DFT results

Within PET-OMat-S (machine-learned potential), Mg2HgZn2Te5 (magnesium mercury zinc telluride) (space group R3m, rhombohedral) (remark: without LO-TO splitting) is found to have a highest-frequency Γ mode without LO–TO splitting of 273 cm⁻¹.

A (110) surface slab of gallium monoarsenide (GaAs) (with a thickness of about 10 Å) was studied in GGA-PBE, where its a equals 4.079 angstrom, its unit-cell parameter b equals 5.768 angstrom, its nearest-neighbor distance averaged over all atoms equals 2.477 angstrom and its thickness d from the bottommost to the topmost atom equals 8.579 angstrom.